At the DFT-LDA level, NbZr<sub>3</sub>C<sub>4</sub> (No. 65) shows a density of states within about 0.4 eV of the Fermi level of 0.254 states/eV per atom.
At the HSE06 hybrid DFT level, Li<sub>Mg</sub> (site 3 of 5) in ScMg<sub>15</sub> (No. 187) (1/45 substitution) shows a density of states within about 0.4 eV of the Fermi level of 0.395 states/eV per atom.
According to HSE06 hybrid DFT, NbCrTe5 (P21/m) has a density of states within about 0.4 eV of the Fermi level of 0.173 states/eV per atom, a spin polarisation near the Fermi level of 15.48 % and a largest spin moment on one atom of 3.270 μB.
According to rev-vdW-DF2, CaSr<sub>7</sub>Sb<sub>2</sub>As<sub>2</sub> (No. 74) (pair in the far arrangement) has a density of states within about 0.4 eV of the Fermi level of 0.500 states/eV per atom.
At the DFT (PBEsol) level, W<sub>2</sub>Ta<sub>5</sub>CN<sub>6</sub> (No. 156) shows a density of states within about 0.4 eV of the Fermi level of 0.303 states/eV per atom.
At the DFT-LDA level, Ge<sub>15</sub>C (No. 1) shows a density of states within about 0.4 eV of the Fermi level of 0.070 states/eV per atom.
According to mBEEF, a neutral Nb vacancy in NbMoN (P4/nmm) (24-atom cell) has a density of states within about 0.4 eV of the Fermi level of 0.369 states/eV per atom.
According to r²SCAN+SOC, Bi<sub>Cu</sub> in rhombohedral perovskite CuLaO<sub>3</sub> (1/8 substitution) has a density of states within about 0.4 eV of the Fermi level of 0.254 states/eV per atom.
According to HSE06 hybrid DFT, Cu<sub>2</sub>Co<sub>5</sub> (No. 156) has a density of states within about 0.4 eV of the Fermi level of 0.336 states/eV per atom, a spin polarisation near the Fermi level of -37.73 % and a largest spin moment on one atom of 2.091 μB.
According to r²SCAN+SOC, neutral Y<sub>Au</sub> (8-fold site) in Au<sub>4</sub>RhY<sub>5</sub> (No. 123) (supercell of 40 atoms) has a density of states within about 0.4 eV of the Fermi level of 0.650 states/eV per atom.
At the r²SCAN+D3(BJ) level, Ga<sub>2</sub>AgAu<sub>4</sub>La (No. 166) (remark: doubtful) shows a density of states within about 0.4 eV of the Fermi level of 0.331 states/eV per atom.
According to r2SCAN meta-GGA, WVNb<sub>2</sub> (No. 123) (remark: not the ground state; doubtful) has a density of states within about 0.4 eV of the Fermi level of 1.209 states/eV per atom.
According to DFT (PBEsol), a neutral Rh vacancy in YRh4NiGa2 (P4/mmm) (32-atom cell) has a density of states within about 0.4 eV of the Fermi level of 0.739 states/eV per atom, a spin polarisation near the Fermi level of -21.58 %, a net spin moment of the cell of 3.579 μB and a largest spin moment on one atom of 0.557 μB.
According to optB88-vdW, neutral V<sub>La</sub> (10-fold site) in Pt<sub>2</sub>La<sub>3</sub> (No. 148) (supercell of 30 atoms) (remark: doubtful: a label or description may not fit the structure that was computed) has a density of states within about 0.4 eV of the Fermi level of 0.878 states/eV per atom.
At the optB88-vdW level, Sc<sub>2</sub>Ge (No. 129) shows a density of states within about 0.4 eV of the Fermi level of 0.909 states/eV per atom.
At the HSE06 hybrid DFT level, Zn substituting for Si (next to 5 Ir and 4 Ta) in TaIrSi (P21/m) (1 in 12) shows a density of states within about 0.4 eV of the Fermi level of 0.300 states/eV per atom.
According to v2-sregTM, neutral Ba<sub>i</sub> in Al<sub>6</sub>Ba<sub>5</sub> (No. 187) (supercell of 33 atoms) has a density of states within about 0.4 eV of the Fermi level of 0.613 states/eV per atom.
At the HSE06 hybrid DFT level, Co<sub>Ir</sub> in IrLaO<sub>4</sub> (No. 14) (1/4 substitution) (remark: doubtful: the cells may be in different spin or electronic states, so their differences needn't come from the stated change) shows a density of states within about 0.4 eV of the Fermi level of 0.011 states/eV per atom.
According to r²SCAN+rVV10, Si<sub>Al</sub> in Al<sub>4</sub>Cu<sub>2</sub>Fe (No. 139) (1/20 substitution) has a density of states within about 0.4 eV of the Fermi level of 0.432 states/eV per atom.
According to r²SCAN+SOC, neutral Ga<sub>Ge</sub> (site 5 of 5) in GaTi<sub>4</sub>Ge<sub>7</sub> (No. 5) (supercell of 48 atoms) has a density of states within about 0.4 eV of the Fermi level of 0.288 states/eV per atom.
According to r²SCAN+rVV10+SOC, Ga<sub>2</sub>MgCa<sub>5</sub> (No. 69) has a density of states within about 0.4 eV of the Fermi level of 0.828 states/eV per atom.
At the DFT (PBEsol) level, W<sub>7</sub>V (No. 123) shows a density of states within about 0.4 eV of the Fermi level of 0.431 states/eV per atom.
According to HSE06 hybrid DFT, Pd<sub>6</sub>Sr<sub>2</sub>Ge<sub>3</sub> (No. 157) has a density of states within about 0.4 eV of the Fermi level of 0.371 states/eV per atom.
At the vdW-DF3-opt1 level, Mo<sub>V</sub> (site 1 of 3) in AlV<sub>5</sub> (No. 12) (1/20 substitution) shows a density of states within about 0.4 eV of the Fermi level of 1.112 states/eV per atom.